P [R-3m], R-3m symmetry prior to optimization by r2SCAN+D3(BJ) -> near-Fermi-level density of states (DOS, window half-width ≈ 0.2 eV) 0.124 states/eV per atom